* 4H-carborundum [P6$_3$mc], (0001) biaxial strain, ε = -2.4%: GFN1-xTB (tight binding) hole mass (harmonic mean over directions) 1.040 m_e, energy relative to the unstrained cell 20.80 meV/atom, mean in-plane stress, positive in tension -12.75 GPa; vs experiment: unstrained SiC (4H, P63mc): hole mass = 1 m_e (density-of-states)
* IrMgAs$_2$ [R3m]: rev-vdW-DF2 density of states within about 0.2 eV of the Fermi level 0.535 states/eV per atom, mean Fermi velocity 4.788 10⁵ m/s
* La2Pt3Pd3 [P-4m2], +1% biaxial strain in the (100) plane: LDA lattice constant c 8.315 Å, density 13.81 g/cm³, mean distance to the nearest neighbour 2.914 Å, shortest distance from Pt to its first shell of neighbours 2.912 Å, longest distance from Pt to its first shell of neighbours 2.954 Å, strain normal to the (100) plane -1.232 %
* SrCaTa2O6 [Amm2]: PBE energy of formation -2.82 eV/atom
* Pb2SbPO6 [Fm-3m]: MACE-MPA-0 (machine-learned potential) energy of formation -1.42 eV/atom
* diamond cubic Si [Fd-3m]: PW91 longitudinal speed of sound in a polycrystal 8.706 km/s, transverse speed of sound in a polycrystal 5.254 km/s, elastic Debye temperature 632.6 K; vs experiment: longitudinal speed of sound = 8.97 km/s, transverse speed of sound = 5.84 km/s, Debye temperature = 625 K (approximate value)
* ZnSnO2 [P4mm], at 6 GPa: rev-vdW-DF2 lattice constant a 3.836 Å, lattice constant c 3.932 Å, density 6.203 g/cm³, mean distance to the nearest neighbour 2.058 Å, shortest distance from Zn to its first shell of neighbours 2.005 Å, longest distance from Zn to its first shell of neighbours 2.005 Å
* CoSc$_2$SiN$_4$ [P$\bar{6}$m2]: PBE volume 11.6 Å³/atom